Calculated properties

r2SCAN+rVV10 predicts that ordered PdSe₀.₅Te₁.₂₅S₀.₂₅ (P1, No. 1) (remark: doubtful: it includes the strain energy of another functional's geometry) has a Pd₂SeS₃–Pd₂SeTe₃ mixing energy (P21 endmembers as reference) of 19.72 meV atom⁻¹.